Simulation summary

MS2 gives tetragonal yttrium dicarbide (I4/mmm) (+2% strain applied along the [110] axis) a D(E) averaged from about 0.2 eV below to about 0.2 eV above EF of 0.255 states/eV per atom and an average Fermi velocity of 9.270 10⁵ m/s.
r2SCAN meta-GGA gives tetragonal LaRh2In2B (P4/mmm) a D(E) averaged from about 0.2 eV below to about 0.2 eV above EF of 0.836 states/eV per atom.
DFT-LDA gives monoclinic ordered Zr0.5Ti0.5Te2 (P2/m) (+1.2% isotropic strain within the (100) plane) a D(E) averaged from about 0.2 eV below to about 0.2 eV above EF of 0.348 states/eV per atom, an E_strained − E_unstrained of 2.256 meV/atom and a mean in-plane stress (negative in compression) of 1.169 GPa.
MS2 predicts that tetragonal TiRhAl2 (P4/mmm) (in the unit cell of TiAgAl2) has a D(E) averaged from about 0.2 eV below to about 0.2 eV above EF of 0.626 states/eV per atom and an average Fermi velocity of 3.867 10⁵ m/s.
HISS predicts that monoclinic LiTe2S (Cm) has a D(E) averaged from about 0.2 eV below to about 0.2 eV above EF of 0.269 states/eV per atom and an average Fermi velocity of 4.278 10⁵ m/s.
rSCAN predicts that tetragonal Ti2Ag (I4/mmm) has a D(E) averaged from about 0.2 eV below to about 0.2 eV above EF of 0.612 states/eV per atom and an average Fermi velocity of 3.613 10⁵ m/s.
r2SCAN meta-GGA gives orthorhombic GaAlNAs (P2221) (+2% biaxial (010) strain at constant perpendicular cell length) (remark: doubtful: the average over energy may be far from the value at the Fermi level itself, and can even change the other way) a D(E) averaged from about 0.2 eV below to about 0.2 eV above EF of 0.138 states/eV per atom.
BLYP gives tetragonal Sc3CoAu2 (P4/mmm) a D(E) averaged from about 0.2 eV below to about 0.2 eV above EF of 0.802 states/eV per atom, a spin polarization P close to the Fermi level of 8.99 % and a largest single-site spin moment (m_max) of 0.903 Bohr magnetons.
SOGGA predicts that rhombohedral Ta2W4Nb (R-3m) (remark: doubtful: the average over energy may be far from the value at the Fermi level itself, and can even change the other way) has a D(E) averaged from about 0.2 eV below to about 0.2 eV above EF of 0.567 states/eV per atom.
r²SCAN+rVV10 gives tetragonal Hf5Cr (P4/mmm) a D(E) averaged from about 0.2 eV below to about 0.2 eV above EF of 1.145 states/eV per atom, a spin polarization P close to the Fermi level of -21.04 % and a largest single-site spin moment (m_max) of 2.567 Bohr magnetons.
r2SCAN meta-GGA gives tetragonal SrMgAg5 (I-4m2) (+1.5% axial strain along [001] at fixed cross-section) a D(E) averaged from about 0.2 eV below to about 0.2 eV above EF of 0.370 states/eV per atom, an E_strained − E_unstrained of 1.548 meV/atom and a σ (uniaxial, tension positive) of 1.572 GPa.
HSE06 hybrid DFT gives PdSb2 (Pnnm) (+1.2% uniaxial strain along [010]) a D(E) averaged from about 0.2 eV below to about 0.2 eV above EF of 0.362 states/eV per atom, an E_strained − E_unstrained of 1.832 meV/atom and a σ (uniaxial, tension positive) of 1.867 GPa.
r2SCAN meta-GGA predicts that tetragonal tungsten digermanide (WGe2) (I4/mmm) (+1.5% axial strain along [100] at fixed cross-section) has a D(E) averaged from about 0.2 eV below to about 0.2 eV above EF of 0.208 states/eV per atom, an average Fermi velocity of 4.546 10⁵ m/s, an E_strained − E_unstrained of 3.576 meV/atom and a σ (uniaxial, tension positive) of 5.034 GPa.
r²SCAN+SOC gives tetragonal TiVNb6 (P4/mmm) a D(E) averaged from about 0.2 eV below to about 0.2 eV above EF of 1.622 states/eV per atom.
r²SCAN+D3(BJ) predicts that trigonal ordered SnS1.5Se0.5 (P3m1) (remark: doubtful: it relaxed to a cell whose proportions differ from the given one's by over 8%) has a D(E) averaged from about 0.2 eV below to about 0.2 eV above EF of 0.092 states/eV per atom.
MS2 predicts that hexagonal BaGeP (P-6m2) has a D(E) averaged from about 0.2 eV below to about 0.2 eV above EF of 0.444 states/eV per atom and an average Fermi velocity of 6.500 10⁵ m/s.